DFT results

At the r²SCAN level, trigonal Y4HfN5 [P-3m1, no. 164] shows a mean atomic volume of 14 Å^3/atom.
At the r²SCAN level, monoclinic Ba16OsW7O40 [Cm, no. 8] shows a mean atomic volume of 15 Å^3/atom.
According to r²SCAN, BiAlB2O6 [C2/c] has a mean atomic volume of 9 Å^3/atom.
At the r²SCAN level, tetragonal Zr8N5 [P-4m2, no. 115] shows a mean atomic volume of 15 Å^3/atom.
According to r2SCAN+rVV10, AgHgCdTe3 [C2/m] has a mean atomic volume of 32 Å^3/atom.
At the r²SCAN level, monoclinic Ta2TeSe2 [P21/m, no. 11] shows a mean atomic volume of 22 Å^3/atom.
At the r2SCAN+rVV10 level, trigonal NaSrAlH2F4 [P321, no. 150] shows a mean atomic volume of 13 Å^3/atom.
According to GGA-PBEsol, ScHf3N4Te2 [P-3m1] has a mean atomic volume of 16 Å^3/atom.